r2SCAN run on a-InGaZnO (In:Ga:Zn = 2:3:1), O atom (bonded to 1 In, 1 Ga and 2 Zn; 3.90 Å from the defect) at an O vacancy holding two H (charge +2; as one H on metal and a hydroxyl; the missing O was bonded to 1 In and 2 Ga; nearest metals Ga at 2.0 Å, In at 2.0 Å, Ga at 2.5 Å, Zn at 3.5 Å and Ga at 3.5 Å) (remark: not checked against measurements; a learned potential made the glass; without the cell's charged background, about 0.2 eV higher per unit of positive charge; with the core hole its sign may differ) finished: initial-state O 1s binding-energy shift (relative to its element's mean in the defect-free film) = 0.23 eV, initial-state O 1s binding-energy shift (relative to the same atom without the defect) = 0.04 eV
transition-state theory on RPBE//r2SCAN+rVV10 run on α-cristobalite SiO2(101) with a single-silanol density of 4.9 nm⁻², reaction O-H* + SiMeCl3 → O-SiMeCl2* + HCl (first ligand exchange), 1.63 nm² cell (remark: r2SCAN+rVV10 missed its lab check on barriers) finished: log10 of the rate of crossing the barrier in s⁻¹ (from the gas at 1 Torr, per free site, 100 °C) = -18.2, log10 of the rate of crossing the barrier in s⁻¹ (from the gas at 1 Torr, per free site, 200 °C) = -14.3, log10 of the rate of crossing the barrier in s⁻¹ (from the gas at 1 Torr, per free site, 300 °C) = -11.7, log10 of the rate of crossing the barrier in s⁻¹ (from the gas at 1 Torr, per free site, 400 °C) = -9.9
r2SCAN on HSE06 geometries run on diamond cubic Si (Fd-3m), Cu on Si's site, charge -2, spin 1/2, about Cs symmetry, nucleus: Cu with 4 Si at 2.27 to 2.31 Å, part of the defect, 2.31 Å from the atom with the most spin (remark: transition-metal guests' couplings missed their lab check; much of the isotropic part may be the PAW potential's error; the orbital term is left out, and may be large) finished: isotropic ⁶³Cu hyperfine coupling a = -36.7 MHz
HSE06 (relaxed in HSE06) run on missing oxygen atom in amorphous In-Ga-Zn oxide with In, Ga and Zn in the atomic ratio 4:2:3, 168-atom sample no. 5, Fermi level at the conduction band minimum, against ½O2 (remark: a learned potential made the glass; not checked against measurements) finished: formation energy at the most stable site (charge +2) = 1.96 eV, formation energy at the most stable site (charge 0) = 2.46 eV
PBEsol ΔSCF on r2SCAN geometries run on zinc-blende indium monophosphide (F-43m), H(i), charge -1, atom: In with 1 H at 2.06 Å and 4 P at 2.56 to 2.74 Å, 2.1 Å from the defect (remark: such values missed their lab check, which had only other elements; one k-point can split like atoms by about 0.3 eV) finished: core-level In 3d binding-energy shift (relative to the perfect crystal) = -0.57 eV
LDA run on stack of α-In2Se3-type Ga2Se3 (fourfold side down), α-In2Se3-type Ga2Se3 (fourfold side up) and α-In2Se3-type Ga2Se3 (fourfold side up) (bottom to top) in AbBcA BaCcB CbAaC stacking, sites lettered from the bottom, anions in capitals (remark: not checked against measurements; rough, as the gap is nearly or fully closed; the LDA lacks long-range dispersion) finished: interlayer binding energy (per interface) = 10.16 meV/Å²
harmonic transition-state theory on r2SCAN+rVV10//rev-vdW-DF2 run on NH2 dissociation to NH + H on Rh(111) with 6.0 preadsorbed NH per nm², 1.01 nm² cell (remark: the same calculation in rev-vdW-DF2 missed its lab check on clean surfaces' barriers; the slab's lower magnetic state isn't used) finished: log10 of the forward rate constant in s⁻¹ (200 °C) = 1.0, log10 of the forward rate constant in s⁻¹ (300 °C) = 3.2, log10 of the forward rate constant in s⁻¹ (400 °C) = 4.7, log10 of the backward rate constant in s⁻¹ (300 °C, per site at unit coverages) = 2.0
r2SCAN-D4/SMD//B3LYP-D4 run on the aqueous cleavage of the Si-O bond of SiH2(OSiH3)-OSiH3 (a cluster model of hydrogen silsesquioxane) by F⁻, 3 further explicit waters, etchant at 1 mol/L, associative path (remark: this method missed its lab check; rough, as its top isn't a saddle) finished: Gibbs energy barrier at 25 °C (largest rise from the reactants or any minimum reached first) = 124.5 kJ/mol, log10 of the Eyring rate per bond in s⁻¹ (25 °C, 1 mol/L of etchant) = -9.0
HISS run on amorphous In2O3 with one O atom replaced by F, at an O site originally bonded to In at 2.12 Å, In at 2.13 Å, In at 2.26 Å, In at 2.36 Å, Fermi level at the conduction band minimum, against ½F2 and ½O2 (remark: a learned potential made the glass; not checked against measurements; one site in one model) finished: formation energy (charge +1) = -1.00 eV, formation energy (charge -1) = 2.25 eV
r2SCAN run on oxygen interstitial close to the amorphous SiO2/amorphous InGaZnO4 interface, 2.9 Å into the amorphous InGaZnO4 from interface 2, bonded to 2 O + 1 Zn at charge +2, bonded to 1 In + 1 Si + 2 Zn at charge -2 (remark: one site in one model; the glass itself may hold the carrier; includes a wider rearrangement of the stack; not converged with the cell's size; an unsure charge correction; its depth differs with its charge; the same calculation in HSE06 missed its lab check) finished: transition level above valence band of amorphous InGaZnO4 (0/-2) = 0.95 eV
r2SCAN run on a-InGaZnO (In:Ga:Zn = 4:1:1), In atom (neighbours O at 2.12, 2.13, 2.14, 2.15 and 2.18 Å; nearest metal In at 2.99 Å; 2.16 Å from the defect) with the most spin in its sphere at an O vacancy (charge +1; the missing O was bonded to 4 In; nearest metals In at 2.2 Å, In at 2.3 Å, In at 2.5 Å, In at 2.7 Å and Ga at 3.3 Å) (remark: a learned potential made the glass; it may ionize in a larger cell; this form is never the stable one in HSE06) finished: net s spin on the atom (in its PAW sphere) = 0.042 electrons, net p spin on the atom (in its PAW sphere) = 0.034 electrons, net d spin on the atom (in its PAW sphere) = 0.010 electrons
PBEsol on r2SCAN geometries run on an extra Bi atom in amorphous Pd78Cu6Si16, relaxed from the largest voids, mean over sites (remark: not checked against measurements; a learned potential made the glass) finished: solution energy (against bulk Bi) = -0.13 eV, solution energy at the easiest hop's saddle (against bulk Bi) = 1.04 eV
ωB97M-V//ωB97X-D3(BJ) run on the gas-phase dissociation AlFCl → AlCl + F (remark: not checked against measurements) finished: bond dissociation energy at 0 K = 4.43 eV
PBEsol (partly with r2SCAN force constants) + T-matrix and Boltzmann transport run on β-trisilicon tetranitride, P(N), 6h N site, neutral, P relaxed off the site, 1e20 defects/cm³ (remark: the same calculation in r2SCAN missed its lab check; this method makes the pure crystal's conductivity far too high) finished: mean phonon-defect scattering rate from the force-constant change alone (2 THz) = 0.49 ns⁻¹, mean phonon-defect scattering rate from the force-constant change alone (3 THz) = 5.2 ns⁻¹, mean phonon-defect scattering rate from the force-constant change alone (4 THz) = 10 ns⁻¹, mean phonon-defect scattering rate from the force-constant change alone (6 THz) = 97 ns⁻¹, mean phonon-defect scattering rate from the force-constant change alone (8 THz) = 110 ns⁻¹, mean phonon-defect scattering rate from the force-constant change alone (12 THz) = 94 ns⁻¹
ωB97M-V//ωB97X-D3(BJ) run on gas-phase dissociative electron attachment e⁻ + HfCp2 → HfCp⁻ + Cp (remark: not checked against measurements; a ground state's spin is unsure) finished: thermochemical threshold energy at 0 K = 4.28 eV
LDA run on zincblende Al0.75Sc0.25N with 8.33% Ga cation substitution, stress-free, one quasi-random Al32Sc12Ga4N48 cell (remark: not checked against measurements) finished: energy relative to the wurtzite phase = 89.7 meV per formula unit
HSE06 run on interstitial H in amorphous In-Ga-Zn oxide (In:Ga:Zn = 1:2:1), mean over sites (remark: a learned potential made the glass; not checked against measurements; leaves out levels buried in the valence band, so may be too shallow; some of its traps are shallow in r2SCAN, and may ionise in a larger cell) finished: filled Kohn-Sham defect level relative to the conduction band minimum (charge -1, as a hydroxyl beside two trapped electrons) = -1.14 eV
r2SCAN+rVV10 run on pseudomorphic Mo on bare WC(0001), ending in W finished: lower principal misfit strain (positive if stretched) (against its own bcc (110)) = -7.5 %, higher principal misfit strain (positive if stretched) (against its own bcc (110)) = 13.3 %, biaxial misfit strain (positive if stretched) (against fcc (111) at the same volume per atom) = 3.8 %
r2SCAN+rVV10 run on single Cu adatom at a close-packed step on Cu(100) with Sb in every other edge site (remark: this method missed its lab check on metal adatoms; the added element's arrangement is assumed; one such structure, met by chance) finished: adsorption energy from the free atom, once it has entered or rearranged the surface = -4.033 eV
r2SCAN run on wurtzite beryllium monoxide (P63mc), (Vac(O) + H(i)) complex, charge -1 finished: Bader charge of O (mean over 3 atoms 2.8 Å from the defect's centre) = -1.74 e, Bader charge of O (mean over 2 atoms 3.0 Å from the defect's centre) = -1.73 e, Bader charge of Be (one atom 3.0 Å from the defect's centre) = 1.72 e, Bader charge of Be (mean over 2 atoms 3.1 Å from the defect's centre) = 1.72 e, Bader charge of O (one atom 4.0 Å from the defect's centre) = -1.72 e
B3LYP-D4/C-PCM run on reaction intermediate for Si–O bond cleavage by F⁻ in Si(OH)2F-OSiH3 (SiO2 cluster model) in aqueous solution, 3 further explicit waters, etchant at 1 mol/L, associative path; at this point: adduct finished: Si-O distance (bond to the leaving group) = 1.666 Å
harmonic transition-state theory on r2SCAN+rVV10//rev-vdW-DF2 run on CH3NHCH2CH(a) → CH3NCH2CH(a) + H(a) on NiSi(111)-Ni/Si (remark: the same calculation in rev-vdW-DF2 missed its lab check on barriers; the surface itself rearranges; the barrier may be far too high, as the path may not begin at the reactant's lowest pose) finished: log10 of the forward rate constant in s⁻¹ (200 °C) = 3.8, log10 of the forward rate constant in s⁻¹ (300 °C) = 5.5, log10 of the forward rate constant in s⁻¹ (400 °C) = 6.6, log10 of the backward rate constant in s⁻¹ (300 °C, per site at unit coverages) = -0.7
B2GP-PLYP-D3(BJ)//ωB97X-D3(BJ) run on gas-phase dissociation Zn(OH)(dmap) → Zn(OH) + dmap, dmap: 1-dimethylamino-2-propoxo (remark: not checked against measurements) finished: bond dissociation energy at 0 K = 4.39 eV
ωB97M-V//r2SCAN+rVV10 run on amorphous HfO2 surface bearing 6.7 OH groups per nm², reaction O-H* + HfCp2Me2 → O-Hf(C5H5)Me2* + CpH (HfCp2Me2 = bis(cyclopentadienyl)dimethylhafnium) at a full inhibitor layer of acetic acid (bound by AcOH + OH* → C2H3O2* + H2O; 6.7 per nm²), less one molecule per cell,, 1.19 nm² cell (remark: not checked against measurements; a surface atom is drawn up, over an unknown barrier; one patch of a glass that a learned potential made) finished: reaction energy (from the separated reactants to the adsorbed products) = -0.66 eV, reaction energy (from the separated reactants to the separated products) = -0.28 eV
r2SCAN ΔSCF on r2SCAN+rVV10 geometries run on bare Ge(100) p(2×2) surface with tilted dimers, Mo atom (bonded to 2 O and 2 Cl, and to Ge of the surface) of intact adsorbed MoO2Cl2, coverage 0.78 per nm² (remark: not checked against measurements; less sure, as electrons probably drifted into a level that the hole pulls down; less sure for a transition metal in a compound) finished: core-level Mo 3d5/2 binding-energy shift (relative to Mo bonded to 2 O and 2 Cl in gaseous MoO2Cl2) = -4.22 eV, final-state (screening) part of the Mo 3d5/2 shift (relative to Mo bonded to 2 O and 2 Cl in gaseous MoO2Cl2) = -3.51 eV
PBE0-D3(BJ)//ωB97X-D3(BJ) run on gas-phase ion-pair formation e⁻ + GaMe2(OMe) → GaMe2⁺ + OCH3⁻ + e⁻ (remark: not checked against measurements) finished: thermochemical threshold energy at 0 K = 8.39 eV
r2SCAN run on O vacancy with 2 added H atoms near the amorphous HfO2/amorphous In2O3 interface, 1.3 Å into the amorphous In2O3 from interface 1 (remark: one site in one model; shallow levels aren't counted; the passivant doesn't stay bonded at the defect; a nearby site is lower; a lower state of another sort isn't counted) finished: stable charge across the gap of amorphous In2O3 = 4 e
rev-vdW-DF2 run on SiFI3* → SiI3* + F* on C49 TiSi2(021) (Si-terminated, a < c < b setting) (remark: this method missed its lab check; the path may rise further; only an estimate, as no saddle converged; the top lies below the separated reactants or products) finished: activation barrier from the adsorbed reactant = -0.05 eV, energy of the transition state relative to the gas-phase reactant = -0.63 eV
r2SCAN+rVV10 run on Pbcn-phase HfO2 supercell with substitutional doping of 3.12 V per 100 cations and 1.56 N per 100 anions, stress-free, one quasi-random Hf31VO63N cell (remark: not checked against measurements) finished: energy relative to the polar Pca21 phase = 52.0 meV per formula unit
PBE0-D3(BJ)/SMD//B3LYP-D4 with 12 explicit outer waters run on aqueous half-reaction [Ru(H2O)6]³⁺ + e⁻ ⇌ [Ru(H2O)6]²⁺ (remark: the method's mean absolute error on like measurements is 0.19 V; a structure keeps a stray imaginary mode) finished: standard reduction potential vs SHE = 0.12 V
r2SCAN+rVV10 run on yttrium-doped wurtzite Al0.83Sc0.17N (8.33% of cation sites), stress-free, one quasi-random Al36Sc8Y4N48 cell (remark: this method missed its lab check) finished: electromechanical coupling kt² = 14.8 %
HISS run on V_O in low-density a-InGaZnO4 (4.75 g/cm³), 168-atom sample no. 4, Fermi level at the conduction band minimum, against ½O2 (remark: a learned potential made the glass; not checked against measurements; corrected for the glass's own relaxation) finished: lowest formation energy plus long-range migration barrier (charge +2) = 5.12 eV